crystal, space group, case, theory, result
SrHN(001) surface, "Cmcm, no. 63", 13.6 Å slab, r2SCAN meta-GGA, electron affinity 1.09 eV
TaW3S7Te, "P3m1, no. 156", "Cl atom occupying a S lattice site (site 3 of 7), substitution level 1/28", TASK, "near-Fermi-level density of states (DOS, window half-width ≈ 0.4 eV) 0.254 states/eV per atom"
Sc6Te2Se, C2/m, -, PET-MAD-S 1.6 (machine-learned potential), Voigt–Reuss–Hill shear modulus 38.08 GPa; isotropic Young's modulus in the Voigt–Reuss–Hill (VRH) scheme 96.59 GPa; ν_VRH 0.268; longitudinal sound velocity vl (polycrystalline) 4.964 km/s; transverse sound velocity vt of the polycrystalline aggregate 2.794 km/s; θD from elastic constants 326.2 K
Y3AgIn5, "P31m, no. 157", "neutral Y vacancy, 27-atom supercell", HSE06 hybrid DFT, "near-Fermi-level density of states (DOS, window half-width ≈ 0.4 eV) 0.328 states/eV per atom"